Computed values

MgCdS2 (space group R3m) (+1% uniaxial strain along [0001]) was studied in HSE, where its calculated smallest direct gap equals 2.930 eV.
Within HSE, RbBrF (space group I4/mmm, tetragonal) (constrained to the RbIF lattice) is found to have a calculated smallest direct gap of 3.564 eV.
ordered Ga0.5Al0.5N (space group P4/mmm, tetragonal) (uniaxial [100] strain of -3%) was studied in AM05, where its calculated smallest direct gap equals 2.438 eV.
Within MS0, Pd2Cl5F3 (space group Cm, monoclinic) is found to have a calculated smallest direct gap of 0.785 eV.
GaAl4PAs4 (space group Imm2) (at 1.5 GPa) was studied in HSE, where its calculated smallest direct gap equals 2.166 eV.
Within HSE, double perovskite strontium aluminum niobate (uniaxial [110] strain of +1.6%) is found to have a calculated smallest direct gap of 4.440 eV.
GaAlBaSe4 (space group Ama2, orthorhombic) (uniaxial [001] strain of -3%) was studied in DFT-LDA, where its calculated smallest direct gap equals 2.378 eV.
Within WC, HgBe7S5Se3 (space group P3m1) is found to have a calculated smallest direct gap of 1.063 eV.